First-principles data

* reidite (ZrSiO4) (space group I41/a), Co substituting for Si, 1 in 4: DFT-PBEsol net spin moment of the cell 4.993 μB, largest spin moment on one atom 3.020 μB
* Nb₃Al₂C (space group No. 213), Cr_Nb, 1/24 substitution: r2SCAN+rVV10 (remark: doubtful: the moment doesn't fit the electron count, so bands are partly filled on this k-mesh) net spin moment of the cell 2.401 μB, largest spin moment on one atom 2.334 μB
* ScAl₂N₃ (space group No. 119), Si_Al, 1/10 substitution: DFT-r2SCAN (remark: doubtful) net spin moment of the cell 0.404 μB, largest spin moment on one atom 0.025 μB
* RbLiTeCl6 (space group P312), neutral Cl interstitial, 27-atom cell: r2SCAN+D4 net spin moment of the cell 1 μB, largest spin moment on one atom 0.612 μB